Computed values

Al₂SSe₂ (Imm2), Sᵢ (q = 0) center, 45-atom cell, from the pure elements | MACE-MPA-0 (machine-learned potential) | formation energy: 0.81 eV
zirconium nickel silicide Zr₂NiSi₂ (C2/m), (010)-oriented surface, 7.7 Å film | EV93 | DOS within ~0.2 eV of EF: 0.737 states/eV per atom
BiSO₃F (P2₁/m) | PBEsol | hole effective mass (harmonic mean over directions): 1.068 m0
magnesium beryllium cadmium telluride Mg₂BeCd₃Te₆ (P3m1), Va_Te (q = 0) center (site 6 of 6), 48-atom cell | DD-RSH-CAM | computed max. energy gap near EF: 1.531 eV | computed E_LUMO − E_HOMO: 1.531 eV
strontium molybdate (Cmcm), (100)-oriented surface, 7.6 Å film | TASK | ionisation energy: 7.74 eV
Zr₂ScFe₂Cu intermetallic (I4mm) | r2SCAN | theoretical density: 6.936 g/cm3 | mean nearest-neighbor separation: 2.709 Å | a: 4.437 Å | unit cell dimension c: 19.59 Å | mean interatomic distance between scandium and its 13 nearest neighbouring atoms: 2.897 Å | mean interatomic distance between zirconium and its 13 nearest neighbouring atoms: 2.904 Å
thallium palladium fluoride TlPdF₃ (Pm3̄m), Va_F (q = 0) center, 40-atom cell, from the pure elements | r2SCAN | formation energy: 3.05 eV
Sc₂CS (P6₃/mmc), (112̄0)-oriented surface, 5.1 Å film | N12 | computed direct band gap: 0.415 eV
CsKI2O6 (Pm) | r2SCAN | Debye temperature (elastic): 216.3 K
Sn2Ge3Se4Te (Cm), (010) surface, 6.1 Å film | HISS+SOC | ionisation energy: 5.16 eV
ScPd₂In₂ intermetallic (P3̄m1), (0001)-oriented surface, 16.4 Å film | HSE06 | computed bandgap energy: 0.00 eV
lutetium zirconium oxide Lu₂Zr₂O₇ (C2/m), (110)-oriented surface, 5.4 Å film | HSE06 | mean nearest-neighbor separation: 1.994 Å | distance between the top and bottom atomic planes of the slab: 4.463 Å | minimum distance between any two atoms: 1.941 Å